{"compound": "amorphous InGaZnO4 (cooled at 3 K/ps)", "system": "O atom (bonded to 1 In and 2 Ga; to 2 In and 1 Ga without the defect; 2.90 Å from the defect) at an O vacancy holding one H (charge +1; as H on metal; the missing O was bonded to 1 Ga and 2 Zn; nearest metals Ga at 1.5 Å, Zn at 2.0 Å, Zn at 2.6 Å, Ga at 2.9 Å and Ga at 2.9 Å)", "method": "HSE06 on r2SCAN geometries", "remark": "such values missed their lab check; a learned potential made the glass; includes a lasting rearrangement of the glass; the sign means little, as η is near 1", "¹⁷O quadrupole coupling constant (C_Q) [MHz]": -4.11}